Computed values

Compound & Space group & observed & Method & Result \\
\hline
InSe & I4/mcm, #140 & InSe (phase not stated): formation enthalpy -118 kJ/mol, or -0.6115 eV/atom (298.15 K) & r2SCAN+SOC & formation energy -0.56 eV/atom \\
CrPO5 & P4/n & - & GGA-PBEsol & largest spin moment on one atom 0.993 μB \\